Simulation summary

crystal & symmetry & case & functional & theoretical bandgap [eV] \\
\hline
NiCu4Ag2In2 & C2/m & - & vdW-DF-C09 & 0.00 \\
Li8Sn & I4/mmm & - & optB88-vdW & 0.00 \\
InOP & C2/m, No. 12 & - & GW (G0W0 from r2SCAN) & 1.28 \\
TiRe2S4Se2 & P3m1 & at 2 GPa & DFT-LDA & 0.00 \\
Ag$_2$Al$_4$IrPt & P4mm, No. 99 & +3% strain applied along the [100] axis & DFT (PBEsol) & 0.00 \\
ordered NaLiMg$_{0.5}$Zn$_{0.5}$Te$_2$ & Cm, No. 8 & +3.6% strain along the [010] axis, no transverse cell relaxation & PBE0 & 2.51 \\
Cu$_2$HgPbSe$_2$Te$_2$ & C2, No. 5 & in the Cu$_2$HgGeSe$_2$Te$_2$ lattice & DFT (PBEsol) & 0.00 \\
V2Pt3 & Cmcm & on the lattice of V2Ni3 & HSE03 & 0.00 \\